First-principles data

compound	system	method	remark	band position (harmonic approximation) [cm-1]
hydroxylated (101) face of α-cristobalite SiO₂ with 4.9 OH nm⁻² present as single silanols	band of the bend of OH bonded to Si (mixed with the Si-O stretch of OH bonded to Si; motion of the slab's own bonds; the 2nd highest in wavenumber of 3 such; one mode per cell) at the reacting site before the step B-O-H* + HfCl4 → B-O-HfCl3* + HCl (earlier: BCl3 binds at O-H and loses Cl as HCl, then H2O replaces the grafted group's Cl with OH, releasing HCl (twice)), 1.6 nm² cell	rev-vdW-DF2	such values missed their lab check in r2SCAN+rVV10	932